{"compound": "tetragonal CuHg2GaTe4", "space_group": "I-4, no. 82", "method": "TPSSh", "calculated band gap [eV]": 0.37}
{"compound": "tetragonal Si5C3Ge2", "space_group": "I-4m2, no. 119", "system": "+0.8% biaxial strain in the (001) plane", "method": "DFT (r2SCAN)", "lowest optical phonon at the zone centre (negative if imaginary) [cm⁻¹]": 88.12}
{"compound": "monoclinic Mg3ZnS2Te2", "space_group": "C2, no. 5", "method": "MACE-MPA-0 (machine-learned potential)", "transverse speed of sound in a polycrystal [km/s]": 2.228, "elastic Debye temperature [K]": 246.6}
{"compound": "SrCaIr2Si2", "space_group": "P4mm", "method": "PET-OMat-S (machine-learned potential)", "shear modulus (Hill average) [GPa]": 42.55, "Young's modulus (Hill average) [GPa]": 100.2, "elastic constant C11 [GPa]": 186.8, "elastic constant C12 [GPa]": 58.59, "elastic constant C13 [GPa]": 24.38, "elastic constant C33 [GPa]": 35.34}